Calculated properties

With PET-OMat-S (machine-learned potential), we obtain for HfTi3Pd2 (P4mm) a shear modulus (Hill average) of 50.08 GPa, a Young's modulus (Hill average) of 133.4 GPa, an elastic constant C11 of 195.7 GPa, an elastic constant C12 of 95.05 GPa, an elastic constant C13 of 115.4 GPa and an elastic constant C33 of 151.5 GPa.

With DFT-r2SCAN, we obtain for PbGe<sub>3</sub>Si (Imm2, orthorhombic) (+3% strain along [010], no Poisson relaxation) a density of states within about 0.2 eV of the Fermi level of 0.076 states/eV per atom, an energy relative to the unstrained cell of 7.246 meV/atom and a uniaxial stress, positive in tension of 2.970 GPa.